DFT results

Cd3PbSe4 in No. 221 | HSEsol (remark: doubtful: the cell and its end members may not have kept one structure) | energy of mixing from PbSe and CdSe in the Fm-3m structure 48.64 meV/atom